First-principles data

We ran ensemble Monte Carlo (on r2SCAN's valleys corrected by HSE06) on CsCuZrS3 [Cmcm] (remark: with couplings borrowed from higher states, still rising where the simulation ends) and found that its maximum drift velocity of electrons is 0.87 10⁷ cm/s.
We ran r²SCAN on Ru$_{2}$ThSi$_{2}$ [I4/mmm, #139] and found that its density is 9.44 g/cm³, its cohesive energy is 6.57 eV/atom and its states at Fermi level is 0.45 per eV per atom.
We ran r²SCAN on Al$_{7}$Cu$_{2}$Ru [P4/mnc, #128] and found that its magnetic moment is 0.00 μB/atom.
When Ho3N2Se [P-3m1] (spin-orbit: if heavy) is calculated with anisotropic Eliashberg theory in r2SCAN, the superconducting temperature by anisotropic Eliashberg theory in r2SCAN, with any correction for spin-orbit coupling is 0.0 K.